Computed values

## orthorhombic Sc$_4$Ga$_2$O$_9$ (space group Cmc2$_1$, No. 36)
DFT-HSE06 results
computed band gap: 5.38 eV

## PtCu7 (space group Fm-3m), spin-orbit: if heavy
Ziman's formula (on r2SCAN's electron-phonon coupling, with PBEsol's spin-orbit correction) results
phonon-limited TCR at 300 K (r2SCAN, including any SOC correction): 0.362 % per K